First-principles data

According to PBEsol, YSc2In3S6 [C2/m] (on the lattice of YSc2In3Se6) has a calculated band gap of 0.62 eV.